DFT results

r2SCAN+rVV10 gives wurtzite AlN with Sr on 25% of the cation sites and Ti on 25% of the cation sites (stress-free, one quasi-random Al24Sr12Ti12N48 cell) (remark: this method missed its lab check) a thickness-extensional coupling factor squared, k_t² of 8.1 %. ωB97M-V//ωB97X-D3(BJ) predicts that the gas-phase dissociative electron attachment e⁻ + Te(OH)(OiPr) → Te(OH) + OiPr⁻ (remark: not checked against measurements) has a thermochemical reaction threshold ΔE(0 K) of 0.67 eV. HSE06 predicts that a Si atom (bonded to 4 O at 1.60 to 1.65 Å; 1.2 Å into the amorphous SiO2 from the interface) in a stack of a-Y2O3/a-SiO2 stack (remark: one small model of the interface) has a ground-state intrinsic atomic orbital (IAO) charge on the silicon atom of 1.79 e. B2GP-PLYP-D3(BJ)//ωB97X-D3(BJ) predicts that gaseous MoOS2 (name: oxodisulfidomolybdenum) (remark: not checked against measurements; spin-contaminated) has a vertical IP of 9.62 eV.